Computed values

Calculations on YLi4Ag (space group F-43m) with HSE06 hybrid DFT yield a ΔEf of 0.01 eV per atom.
Calculations on Mg4Sc4ZnNi (space group Cmmm, no. 65) with DFT (PBEsol) yield a ΔEf of -0.19 eV per atom.
With PET-OMat-S (machine-learned potential), we obtain for HfTiRh6 (space group P4/mmm, no. 123) a ΔEf of -0.69 eV per atom.
Calculations on Rb5HBr3F (space group Cm) with PBEsol+D3(BJ) yield a ΔEf of -1.94 eV per atom.